Calculated properties

Task: estimate the optB88-vdW//rev-vdW-DF2 result for SiH2I2* on Si-terminated RhSi(011) (MnP prototype, b < a < c) at a preadsorbed F coverage of 10.1 nm⁻² (slab area 1.58 × 10⁻¹⁴ cm² per cell) (remark: the same calculation in rev-vdW-DF2 missed its lab check on clean surfaces; the surface itself rearranges; the layer rearranges into a lower form than its reference; the layer has a lower arrangement that the search missed; may include a further rebuilding of the surface).
Answer: chemisorption or physisorption energy (negative if bound) -1.45 eV

Q: What does PBEsol + non-self-consistent spin-orbit coupling on rescaled r²SCAN geometries give for a substrate-free layer, 1.1 nm thick, parallel to the (100) plane of cobalt monosilicide in P213 (ordered adsorption of 5.2 Cl atoms per nm² on the upper surface of a film 20 atomic layers thick, both surfaces ending in Co/Si and cut 0.87 Å above the next Co/Si layer, current flow at 300 K along the in-plane <100> direction that conducts less) (remark: not checked against measurements; functionals differ widely on its moments)?
A: The Sharvin conductance per width GSh/W at a Fermi-level offset of -0.2 eV is 3.22 G₀/nm, the Sharvin conductance per width GSh/W at a Fermi-level offset of -0.1 eV is 3.39 G₀/nm, the Sharvin conductance per width GSh/W at a Fermi-level offset of +0.1 eV is 3.13 G₀/nm and the Sharvin conductance per width GSh/W at a Fermi-level offset of +0.2 eV is 2.51 G₀/nm.

Q: What does LAK ΔSCF on r²SCAN geometries give for an O atom (of a hydroxyl; neighbours Ga at 1.87 Å (which has 4 O), In at 2.26 Å (5 O), In at 2.45 Å (5 O); H at 1.032 Å; 1.03 Å from the defect) at interstitial H (charge -1; as a hydroxyl; nearest metals Ga at 2.3 Å, Ga at 2.4 Å, In at 2.7 Å, In at 2.8 Å and In at 3.0 Å) in amorphous In-Ga-Zn oxide (In:Ga:Zn = 2:3:1) (remark: a learned potential made the glass; metals trap two of the electrons, and in HSE06 such forms are almost never as stable as charge +1; includes a lasting rearrangement of the glass; without the cell's charged background, about 0.2 eV higher per unit of positive charge)?
A: The ΔEB(O 1s) with respect to the pristine-film O average is 1.44 eV.

Q: What does LAK on r²SCAN geometries give for a Zn atom (bonded to 5 O at 1.90 to 2.23 Å) in non-crystalline In–Ga–Zn oxide with [In]:[Ga]:[Zn] = 10:1:1 (quenched sample no. 5, free of defects) (remark: such values missed their lab check; a learned potential made the glass)?
A: The ⁶⁷Zn NMR quadrupolar coupling parameter C_Q is -19.0 MHz.

Task: estimate the LAK on r²SCAN geometries result for a Zn atom (neighbours O at 1.91, 1.98 and 2.05 Å; nearest metal In at 3.00 Å; 2.16 Å from the defect) at an O vacancy with one H 4.7 Å away (charge 0; as H on metal; the missing O was bonded to 1 In and 2 Zn; the metals nearest to the vacant site are In at 1.6 Å, Zn at 2.2 Å, Zn at 2.4 Å, Zn at 3.1 Å and Ga at 3.4 Å) in non-crystalline In–Ga–Zn oxide with [In]:[Ga]:[Zn] = 1:1:2 (remark: a learned potential made the glass; it may ionize in a larger cell; this form is never the stable one in HSE06).
Answer: s contribution to the local spin moment in the PAW sphere 0.019 electrons, on-site p spin magnetisation within the PAW radius 0.021 electrons and d-projected spin population within the atomic PAW sphere 0.012 electrons

Task: estimate the r2SCAN result for interstitial O atom at the asymmetric Σ75 interface joining (3 -4 0) and (2 -11 10) faces of fcc Ir grains, 52.2° misorientation (site at rank 94 of 132 in descending stability according to a machine-learned interatomic potential, solute atoms per area 0.9 nm⁻²) (remark: the solute changed the boundary's structure).
Answer: d_min(O-Ir) 2.01 angstrom, net Bader charge of the O solute atom -0.92 e and O solute Voronoi volume 12.8 Å3

Task: estimate the TASK result for V_O near the interface of orthorhombic Hf0.5Zr0.5O2 with its (100) face on amorphous Al2O3 (site in the amorphous Al2O3 film, 0.7 Å off interface 1, bonds to 2 aluminum and 1 hafnium) (remark: one site in one model; a lower structure may be missing; the same calculation in HSE06 missed its lab check).
Answer: effective correlation energy U_eff at charge state +1 0.47 eV

Task: estimate the r²SCAN ΔSCF on r²SCAN+rVV10 geometries result for an N atom (bonded to 2 C and Al; accepting an H bond from O) of intact adsorbed Al(NMe2)3 on silicon (100) surface (2×1) whose dimers each carry one hydrogen atom and one OH group, with all the groups on the same side of the row (areal coverage of 0.85 per square nanometer) (remark: not checked against measurements; the surface is metastable, as it has a lower form; at best metastable, as a reacted form is lower).
Answer: N 1s binding energy shift relative to N bonded to 2 C and Al in gas-phase Al(NMe2)3 -1.06 eV, initial-state part of the N 1s shift (relative to N bonded to 2 C and Al in gaseous Al(NMe2)3) 0.19 eV and final-state (screening) part of the N 1s shift (relative to N bonded to 2 C and Al in gaseous Al(NMe2)3) -1.25 eV

Q: What does transition-state theory on RPBE with PBEsol's prefactor give for a single Zr atom adsorbed at an A-type, square-microfaceted step of Rh(111) (remark: the same calculation in r2SCAN+rVV10 missed its lab check on barriers)?
A: The per-path rate constant for adatom hopping on the terrace at 25 °C is 6.6e+07 s⁻¹, the per-path rate constant for adatom hopping on the terrace at 100 °C is 5.4e+08 s⁻¹, the per-path rate constant for adatom hopping on the terrace at 250 °C is 5.9e+09 s⁻¹ and the per-path rate constant for adatom hopping on the terrace at 400 °C is 2.2e+10 s⁻¹.

Q: What does DD-PBE0 on HSE06 geometries give for a complex of a Sc dopant on an Al site and a N vacancy (Sc_Al–V_N) in wurtzite aluminium nitride (charge +2, spin 1/2, about Cs symmetry, nucleus: Al with 4 N at 1.86 to 1.91 Å, 6.17 Å from the atom with the most spin, mean of 2 alike) (remark: the isotropic part lacks core polarization)?
A: The isotropic hyperfine parameter a for ²⁷Al is 5.82 MHz and the ²⁷Al dipolar hyperfine coupling b (A∥ = a_iso + 2b) is 0.59 MHz.

Q: What does optB88-vdW on rev-vdW-DF2 geometries give for an ordered monolayer of the thiol C6HF5S (R-SH → RS* + H*, R = pentafluorophenyl, H* on a surface anion) on bare monoclinic ZrO2(-111) (3.38 molecules per nm², 3 per cell) (remark: not checked against measurements)?
A: The average reaction energy per adsorbate (uncoated surface and gas as reference, negative = favourable) is -1.77 eV.

Q: What does rev-vdW-DF2//r²SCAN+rVV10 give for the reaction O(surface) + 2 HF(g) → 2 F(surface) + H2O(g) on reconstructed rutile TiO2(110) after fluorination, with terminal and bridging F and 3.5 O nm⁻² each replaced by 2 F (periodic surface cell, 1.15 nm² in area) (remark: not checked against measurements; a rebuilt layer, which a real surface needn't reach; sensitive to the slab's thickness)?
A: The ΔEr averaged over coverage from 0 to this value is -0.93 eV and the mean energy of reaction for raising the coverage from 2.6 per nm² to this value is -0.77 eV.

Task: estimate the r2SCAN result for an O atom (bonded to 2 In and 2 Zn; 2.99 Å from the defect) at an O vacancy holding one H (charge -1; as H on metal; the missing O was bonded to 2 In and 2 Zn; nearest metals In at 1.7 Å, In at 2.1 Å, Zn at 2.3 Å, Zn at 2.3 Å and In at 3.2 Å) in non-crystalline In–Ga–Zn oxide with [In]:[Ga]:[Zn] = 4:2:3 (remark: not checked against measurements; a learned potential made the glass; metals trap two of the electrons, and in HSE06 such forms are almost never as stable as charge +1; without the cell's charged background, about 0.2 eV higher per unit of positive charge; with the core hole its sign may differ).
Answer: O 1s binding energy shift in the initial-state approximation, relative to the O mean in the pristine film -0.12 eV and O 1s binding energy shift in the initial-state approximation, relative to the same atom without the defect -0.06 eV

Task: estimate the optB88-vdW//rev-vdW-DF2 result for the step H2* + Cl* → HCl* + H* on Si-terminated HfSi(210) with axes ordered b < c < a (remark: the same calculation in rev-vdW-DF2 missed its lab check; freeing the products takes more than this barrier; a reactant or product has no intact minimum).
Answer: activation energy relative to the separately adsorbed reactants 1.58 eV

Q: What does DLPNO-CCSD(T)/CBS//B3LYP-D4 plus ωB97M-V/SMD solvation give for the Si–H cleavage reaction of SiH2(OH)-H with OH⁻ in water (explicit solvation by 3 further H2O, 1 mol dm⁻³ etchant, by an associative mechanism) (remark: this method missed its lab check)?
A: The complexation free energy at 25 °C (reactant complex minus separated reactants) is -13.0 kJ/mol, the activation free energy ΔG‡ from the isolated reactants to TS1 at 25 °C (H transfer with formation of the Si-O bond) is 46.5 kJ/mol, the Gibbs free energy at 25 °C of adduct intermediate Int1 referenced to the infinitely separated reactants is 15.5 kJ/mol, the ΔG‡(TS2) with respect to the separated reactants for Si–H bond scission at 25 °C is 52.4 kJ/mol, the free energy of intermediate 2, with the bond cleaved and a new group on the centre, relative to the isolated reactants at 25 °C is 23.0 kJ/mol and the ΔG(separated reactants → H-transfer TS3) at 25 °C is 23.7 kJ/mol.

Task: estimate the rev-vdW-DF2 on r²SCAN+rVV10 geometries result for one H2O molecule in vitreous As2Se3 (remark: not checked against measurements; a learned potential made the glass; in some cells one of the path's saddles is unconfirmed, so the barrier may be too low, or a lower path may be missing).
Answer: median permeation activation energy EP (5 cells, maximum along the most favorable pathway through the glass, measured from the free gas) 0.26 eV and migration barrier from the lowest-energy site to the highest saddle point on the most favorable path through the glass, median across 5 simulation cells 0.80 eV

Q: What does r²SCAN molecular dynamics give for the recoil ejection of F from the surface of hydroxylated monoclinic HfO2(001), with 7.6 bridging OH per nm², then modified (added HF: 0.9 per nm²) (PKA: F with 1 F–Hf bond to the surface, depth from topmost atom: 0.08 Å, E_PKA = 8.409 eV, direction: outward normal, cell: 1.06 nm², temperature: 0 K, one trajectory) (remark: the fragment may still share charge with the slab where its flight was stopped)?
A: The upward displacement of the F atom at 5.95 fs is 0.54 angstrom, the upward displacement of the F atom at 12.42 fs is 1.07 angstrom, the upward displacement of the F atom at 18.31 fs is 1.52 angstrom, the upward displacement of the F atom at 25.99 fs is 2.05 angstrom, the upward displacement of the F atom at 34.31 fs is 2.59 angstrom and the upward displacement of the F atom at 41.67 fs is 3.03 angstrom.

Task: estimate the G0W0@ωB97X-D3(BJ)//ωB97X-D3(BJ) result for gaseous In(iPr)3 (name: triisopropylindium) (remark: not checked against measurements).
Answer: binding energy of occupied level 2 counted down from the HOMO, degenerate levels counted once 11.3 eV, binding energy of occupied level 3 counted down from the HOMO, degenerate levels counted once 11.9 eV, binding energy of occupied level 4 counted down from the HOMO, degenerate levels counted once 13.5 eV, binding energy of occupied level 5 counted down from the HOMO, degenerate levels counted once 13.8 eV, binding energy of occupied level 6 counted down from the HOMO, degenerate levels counted once 14.6 eV and binding energy of occupied level 7 counted down from the HOMO, degenerate levels counted once 15.1 eV

Q: What does r2SCAN give for an O atom (bonded to 1 In, 1 Ga and 1 Zn; 2.75 Å from the defect) at an O vacancy holding one H (charge -1; as H on metal; the missing O was bonded to 1 In, 1 Ga and 1 Zn; nearest metals Ga at 1.6 Å, In at 1.9 Å, Zn at 1.9 Å, Ga at 3.2 Å and In at 3.5 Å) in a-InGaZnO4 cooled at a rate of 3 × 10¹² K/s (remark: not checked against measurements; a learned potential made the glass; metals trap two of the electrons, and in HSE06 such forms are almost never as stable as charge +1; includes a lasting rearrangement of the glass; without the cell's charged background, about 0.2 eV higher per unit of positive charge; with the core hole its sign may differ)?
A: The O 1s binding energy shift in the initial-state approximation, relative to the O mean in the pristine film is 0.30 eV and the O 1s binding energy shift in the initial-state approximation, relative to the same atom without the defect is -0.22 eV.

Task: estimate the DD-PBE0 on r²SCAN geometries result for an extra W atom in hydrogenated amorphous silicon carbonitride (SiCN:H) with 21% H (charge 0, mean over cells' lowest sites) (remark: not checked against measurements; the glass is a bond-switching model; the guest binds to a flaw of the glass in some cells; the glass settled further in some cells).
Answer: formation energy with μ_W set to the energy of an isolated W atom -6.54 eV

Q: What does ωB97M-V/SMD//B3LYP-D4 with no outer waters give for the aqueous conversion of [TaO(C7H4O3)(OH)2(H2O)]⁻ (distorted octahedral, singlet, ligand bound by 1 carboxyl O and 1 phenolic O) to [Ta(C7H4O3)(OH)4]⁻ (octahedral, singlet, ligand bound by 1 carboxyl O and 1 phenolic O) (balanced by liquid water; ligand, in any protonation state: salicylate) (remark: not checked against measurements)?
A: The ΔG⦵ at 25 °C is -2.0 kJ/mol.

Task: estimate the PBEsol molecular dynamics result for one impact of a neutral 25 eV Ar atom on β-Si3N4(0001) with 6.0 F per nm² and 6.0 NH per nm² (perpendicular incidence, path 0.15 Å from H lying 0.7 Å above the top and 0.52 Å from N lying 0.2 Å below the top, slab temperature 0 K) (remark: not checked against measurements; one trajectory, not a mean).
Answer: residual broken-bond count in the slab 0.00

Q: What does PBEsol + Kubo-Greenwood give for randomly placed Pt atoms on Co sites in CoSi2 in Fm-3m (12.1 per 100 lattice sites, or 36% of the Co sites, atoms at rest, averaged over directions) (remark: the extrapolation to zero broadening is over 20% unsure)?
A: The electrical resistivity in the T → 0 limit is 13.3 μΩ·cm and the residual electrical resistivity normalized by defect concentration is 1.1 μΩ cm per % of sites.

Task: estimate the r²SCAN on HSE06 geometries result for a complex of a B dopant on a Mg site and a Li dopant on a Mg site (B_Mg–Li_Mg) in periclase (magnesia) (charge -1, spin 1/2, about Cs symmetry, nucleus: B with 3 O at 1.51 to 1.58 Å, 1 Li at 2.50 Å and 2 Mg at 2.51 Å, part of the defect and with the most spin).
Answer: e²qQ/h for ¹¹B -1.49 MHz and atomic spin population (Voronoi partitioning) 0.648 electrons

Q: What does harmonic transition-state theory on RPBE//rev-vdW-DF2 give for the reaction chd* → cyclo[CH2CHCHCHCHCH]* + H* on Ru(0001) precovered with 5.9 Cl per nm² (1.02 nm² cell, chd: 1,3-cyclohexadiene)?
A: The log10 of the site-normalized backward rate constant in s⁻¹ at unit coverages, 300 °C is 8.5.

Task: estimate the optB86b-vdW on r²SCAN geometries result for a Mn dopant on a N site (Mn_N) in niobium subnitride in P-31m (most favorable crystallographically distinct site) (remark: not checked against measurements).
Answer: E_sol(Mn) vs. bulk Mn and N2 6.38 eV

Q: What does r2SCAN give for an O vacancy with added 2 H near the interface of SiO2 on the polar faces of 4H-SiC (3.1 Å into the amorphous SiO2 from interface 1, the Si face, (0001), of 4H-SiC against SiO2) (remark: one site in one model; its depth differs with its charge; the same calculation in HSE06 missed its lab check)?
A: The (+2/0) charge transition level above the VBM of 4H-SiC is 0.27 eV.

Q: What does harmonic transition-state theory on RPBE//rev-vdW-DF2 give for the reaction AlH3(N(CH3)3)* → AlH2(N(CH3)3)* + H* on Al/Rh-terminated RhAl(110) precovered with 15.8 Rh per nm² (slab area 1.01 × 10⁻¹⁴ cm² per cell) (remark: may be too fast, as any rise to the separated fragments isn't counted)?
A: The log10 of the probability of reaction per surface impingement from the gas at 300 °C is 0.0.

Q: What does r²SCAN with a full core hole give for an O atom (neighbours Zn at 1.95 Å (which has 4 O), Zn at 2.07 Å (4 O), In at 2.18 Å (5 O), In at 2.22 Å (5 O)) in non-crystalline In–Ga–Zn oxide with [In]:[Ga]:[Zn] = 3:1:2 (melt-quench model no. 6, without defects, 1 eV smearing, energy calibration from the experimental ZnO peak position) (remark: such values missed their lab check; a learned potential made the glass)?
A: The onset energy of the oxygen K-edge NEXAFS spectrum at the 0.25 Mb level is 531.58 eV, the intensity-weighted mean energy of the O K-edge absorption (528–548 eV) is 538.35 eV, the position of the 1st of 3 absorption peaks at the O K edge is 535.4 eV, the position of the 2nd of 3 oxygen K-edge absorption peaks is 538.1 eV and the energy of the 3rd of 3 absorption maxima at the oxygen K edge is 546.0 eV.

Task: estimate the HSE06 on r²SCAN geometries result for substitutionally Nb-doped MgZnO2 (Pmc21, 12.5% of Mg sites, 2.6×10²¹ cm⁻³) (long-range-ordered alloy, regularly spaced neutral dopants, constrained to the pristine r2SCAN cell, no SO coupling) (remark: not checked against measurements).
Answer: rms electron–impurity matrix element times supercell volume at momentum transfer 0.96 Å⁻¹, 1.88 eV from the band edge 26 eV Å³

Q: What does HSE06 give for a complex of a Ga dopant on a Si site and a N dopant on an O site (Ga_Si–N_O) in α-quartz silicon dioxide (most stable geometry for each charge state) (remark: the supercell may bias an open shell's anisotropy; depends on the cell's size; its two charges lie on unlike sites or axes; not checked against measurements)?
A: The CTL (+1/0) referenced to the valence band edge, cell volume changed hydrostatically by -1.5% is 1.814 eV, the CTL (+1/0) referenced to the valence band edge, cell volume changed hydrostatically by +1.5% is 1.686 eV, the Fermi level above EV at which the stable charge state changes between +1 and 0, with -2% biaxial strain in the (001) plane is 1.790 eV, the Fermi level above EV at which the stable charge state changes between +1 and 0, with +2% biaxial strain in the (001) plane is 1.679 eV, the Fermi level above EV at which the stable charge state changes between +1 and 0, for the lowest-energy defect orientation at -1% strain under uniaxial stress along [100] is 1.823 eV and the Fermi level above EV at which the stable charge state changes between +1 and 0, for the lowest-energy defect orientation at +1% strain under uniaxial stress along [100] is 1.781 eV.

Task: estimate the r²SCAN with a full core hole result for an O atom (of a hydroxyl; neighbours In at 2.26 Å (which has 6 O), In at 2.28 Å (7 O), In at 2.39 Å (6 O), In at 2.54 Å (6 O); H at 0.981 Å; 0.98 Å from the defect) at interstitial H (charge +1; as a hydroxyl; nearest metals In at 2.6 Å, In at 2.7 Å, In at 2.7 Å, Ga at 2.8 Å and In at 3.0 Å) in non-crystalline In–Ga–Zn oxide with [In]:[Ga]:[Zn] = 3:2:1 (broadening = 1 eV, energy calibrated to expt. ZnO peak) (remark: such values missed their lab check; a learned potential made the glass).
Answer: onset energy of the oxygen K-edge NEXAFS spectrum at the 0.25 Mb level 533.46 eV, intensity-weighted mean energy of the O K-edge absorption (528–548 eV) 539.14 eV, position of the 1st of 3 absorption peaks at the O K edge 536.3 eV, position of the 2nd of 3 oxygen K-edge absorption peaks 539.6 eV and energy of the 3rd of 3 absorption maxima at the oxygen K edge 545.6 eV